Within r²SCAN+rVV10, Mg2CdS3 (space group C2/m) is found to have a ρ_calc of 3.88 g/cm3, an E_compound − E_competing phases of 34 meV atom⁻¹ and an atomisation energy per atom of 3.72 eV/atom. 3C-Ag was studied in r²SCAN, where its ρ_calc equals 10.36 g/cm3, its atomisation energy per atom equals 2.87 eV/atom and its N(E_F) equals 0.259 per eV per atom. When it is measured, the density is 10.51 g/cm³ (hammered) and the cohesive energy is 2.97 eV per atom (fcc). Within r²SCAN, Nb7Si8O28(AsO4) (space group Fmm2) is found to have a ρ_calc of 4.73 g/cm3, an E_compound − E_competing phases of 174 meV atom⁻¹ and an atomisation energy per atom of 6.38 eV/atom. Within r²SCAN, TbTi4N6 (space group Cmcm) is found to have a ρ_calc of 6.23 g/cm3, an E_compound − E_competing phases of -34 meV atom⁻¹ and a N(E_F) of 0.16 per eV per atom. CaHf(BO3)2 (space group R-3) was studied in r²SCAN, where its ρ_calc equals 4.97 g/cm3, its E_compound − E_competing phases equals -2 meV atom⁻¹ and its atomisation energy per atom equals 6.98 eV/atom. SiAsS (space group P-1) was studied in optB86b-vdW, where its ρ_calc equals 3.25 g/cm3 and its E_compound − E_competing phases equals 58 meV atom⁻¹. Mn4N3 (space group I4/mmm) was studied in r²SCAN, where its ρ_calc equals 6.13 g/cm3, its E_compound − E_competing phases equals 27 meV atom⁻¹, its atomisation energy per atom equals 4.46 eV/atom and its N(E_F) equals 0.34 per eV per atom. Ti2SnO6 (space group P42/mnm) was studied in r²SCAN, where its ρ_calc equals 5.22 g/cm3, its E_compound − E_competing phases equals 39 meV atom⁻¹ and its atomisation energy per atom equals 6.10 eV/atom.